Calculations on rhombohedral GaAl3O6 (R-3, rhombohedral) with r2SCAN+rVV10 yield a crystal density of 4.69 g/cm³, a decomposition energy ΔEd (compound minus competing phases) of 10 meV/atom and a cohesive energy of 6.19 eV per atom.
With r2SCAN+rVV10, we obtain for triclinic NiRu11O48 (P1, triclinic) a crystal density of 3.76 g/cm³, a decomposition energy ΔEd (compound minus competing phases) of 197 meV/atom and a cohesive energy of 4.15 eV per atom.
Calculations on cubic Zr4Zn2N (Fd-3m, cubic) with r2SCAN+rVV10 yield a crystal density of 7.09 g/cm³, a decomposition energy ΔEd (compound minus competing phases) of 27 meV/atom, a cohesive energy of 5.39 eV per atom and a density of states at the Fermi energy of 0.73 per eV per atom.
Calculations on TiCu3 (Pmmn) with r²SCAN yield a crystal density of 7.86 g/cm³, a decomposition energy ΔEd (compound minus competing phases) of 7 meV/atom, a cohesive energy of 4.19 eV per atom and a density of states at the Fermi energy of 0.64 per eV per atom.
With r2SCANh, we obtain for orthorhombic CoPt15Se16 (Fmmm, orthorhombic) a crystal density of 10.30 g/cm³.
Calculations on orthorhombic ZnZrN2 (Pna21, orthorhombic) with r²SCAN yield a crystal density of 5.66 g/cm³, a decomposition energy ΔEd (compound minus competing phases) of 59 meV/atom and a cohesive energy of 5.25 eV per atom.
With r2SCAN+rVV10, we obtain for trigonal Fe5Si (P-3m1, trigonal) a crystal density of 7.48 g/cm³, a decomposition energy ΔEd (compound minus competing phases) of 0 meV/atom, a cohesive energy of 5.07 eV per atom and a density of states at the Fermi energy of 0.64 per eV per atom.
With r2SCAN+rVV10, we obtain for triclinic K4Bi2O5 (P-1, triclinic) a crystal density of 4.92 g/cm³, a decomposition energy ΔEd (compound minus competing phases) of 3 meV/atom and a cohesive energy of 3.63 eV per atom.
With r²SCAN, we obtain for Pd4S (P-421c) a crystal density of 10.19 g/cm³, a decomposition energy ΔEd (compound minus competing phases) of -1 meV/atom, a cohesive energy of 4.08 eV per atom and a density of states at the Fermi energy of 0.49 per eV per atom. Measurements on it find a density of 10.27 g/cm³ (single crystal, 298 K).
Calculations on trigonal Ba8Bi15PO48 (P312, trigonal) with r²SCAN yield a crystal density of 6.78 g/cm³, a decomposition energy ΔEd (compound minus competing phases) of 49 meV/atom and a cohesive energy of 4.16 eV per atom.
With r²SCAN, we obtain for tetragonal Fe5Al2Si (I4/mmm, tetragonal) a crystal density of 6.32 g/cm³, a decomposition energy ΔEd (compound minus competing phases) of 85 meV/atom, a cohesive energy of 4.56 eV per atom and a density of states at the Fermi energy of 0.50 per eV per atom.
Calculations on trigonal La3TeS2 (P-3m1, trigonal) with r²SCAN yield a crystal density of 5.96 g/cm³, a decomposition energy ΔEd (compound minus competing phases) of 18 meV/atom, a cohesive energy of 5.55 eV per atom and a density of states at the Fermi energy of 0.55 per eV per atom.
Calculations on In6WO12 (R-3) with r²SCAN yield a crystal density of 7.55 g/cm³, a decomposition energy ΔEd (compound minus competing phases) of 7 meV/atom and a cohesive energy of 4.91 eV per atom.
With r²SCAN, we obtain for NiAs-type BaO (P63/mmc, hexagonal) a crystal density of 6.20 g/cm³, a decomposition energy ΔEd (compound minus competing phases) of 15 meV/atom and a cohesive energy of 5.18 eV per atom. Experiment gives BaO (Fm-3m) a cohesive energy of 5.09 eV per atom. Experiment gives BaO (cubic, Fm-3m) a density of 5.992 g/cm³ (single crystal, 298 K).
With r²SCAN, we obtain for rhombohedral Ti27BN27 (R3m, rhombohedral) (NM calculation) a crystal density of 5.32 g/cm³, a cohesive energy of 6.57 eV per atom and a density of states at the Fermi energy of 0.411 per eV per atom.
With r2SCAN+rVV10, we obtain for tetragonal Eu2CdZn (P4/mmm, tetragonal) a crystal density of 7.41 g/cm³, a decomposition energy ΔEd (compound minus competing phases) of 2 meV/atom, a cohesive energy of 2.30 eV per atom and a density of states at the Fermi energy of 0.69 per eV per atom.
Calculations on Tm2Mg3Ru (P4/mmm) with r²SCAN yield a crystal density of 6.21 g/cm³, a decomposition energy ΔEd (compound minus competing phases) of -3 meV/atom and a density of states at the Fermi energy of 0.41 per eV per atom.
With r²SCAN, we obtain for tetragonal Ag2HgO2 (P43212, tetragonal) a crystal density of 9.19 g/cm³, a decomposition energy ΔEd (compound minus competing phases) of -19 meV/atom and a cohesive energy of 2.65 eV per atom.
With r2SCAN+rVV10, we obtain for hexagonal Ta3S4 (P63/m, hexagonal) a crystal density of 8.41 g/cm³, a decomposition energy ΔEd (compound minus competing phases) of 31 meV/atom, a cohesive energy of 6.49 eV per atom and a density of states at the Fermi energy of 0.42 per eV per atom.
Calculations on ScMg2Pt (Fm-3m) with r²SCAN yield a crystal density of 6.78 g/cm³, a decomposition energy ΔEd (compound minus competing phases) of 172 meV/atom, a cohesive energy of 3.82 eV per atom and a density of states at the Fermi energy of 0.44 per eV per atom.
Calculations on CoNiGa2 (P4/mmm) (no spin) with r²SCAN yield a crystal density of 9.09 g/cm³, a cohesive energy of 4.02 eV per atom and a density of states at the Fermi energy of 0.414 per eV per atom.
Calculations on zircon-type NdCrO4 with r2SCAN+U yield a crystal density of 5.02 g/cm³ and a decomposition energy ΔEd (compound minus competing phases) of -2 meV/atom.
Calculations on holmium orthoferrite (HoFeO3) with HSE yield a crystal density of 8.05 g/cm³ and a decomposition energy ΔEd (compound minus competing phases) of 4 meV/atom. When HoFeO3 (Pnma) is measured, the density is 7.96 g/cm³ (orthorhombic perovskite).
Calculations on monoclinic Y7TiNb8O32 (C2, monoclinic) with r2SCANh yield a crystal density of 5.56 g/cm³ and a decomposition energy ΔEd (compound minus competing phases) of 19 meV/atom.